Simulation summary

compound & system & method & remark & peak retarding force on the recoiling fluorine atom [eV/Å] & vertical rise Δz of F at maximum force [angstrom] & outgoing angle θ_out measured from the normal as the F gets clear of the surface [deg] & in-plane Ek of the F recoil as it escapes the surface [eV] & slab kinetic energy as the F atom clears the surface [eV] & largest displacement of any substrate atom when the fluorine atom breaks free of the surface [angstrom] \\
\hline
(111) surface of aluminum, initially bare, with 1.2 fluorine atoms added per square nanometer & recoil ejection of F from the surface, outermost F atom with 1 F-Al bond to the surface, 6.61 eV recoil along the outward surface normal, 0.83 nm² cell, 0 K, single trajectory & r²SCAN molecular dynamics & the fragment may still share charge with the slab where its flight was stopped & 3.26 & 0.36 & 0 & 0.00 & 0.19 & 0.86 \\